Calculated properties

At the r2SCAN level, S substituting for Cu at the Σ5 (310)[001] symmetric tilt grain boundary in θ-CuAl2 (2.2 solute atoms per nm²) (remark: may include another fault beside the boundary; the solute changed the boundary's structure) shows a minimum S-Al distance of 2.31 Å, a minimum S-Cu distance of 2.32 Å, a Bader-analysis charge state of the sulfur solute (negative = electrons gained) of -1.84 e and a solute-induced expansion normal to the boundary (relative to the clean boundary) of 0.12 Å.